Calculated properties

Nb3WS8 (R-3m, rhombohedral) by SevenNet-0 (machine-learned potential) (remark: doubtful: it includes the strain energy of another functional's geometry) -> energy of mixing from NbS2 and WS2 in the R-3m structure 3.590 meV/atom